DFT results

strontium tin telluride SrSn₃Te₄ (space group Pm3̄m) by DFT-LDA (remark: doubtful) => energy of mixing from SnTe and SrTe in the Fm-3m structure 33.28 meV/atom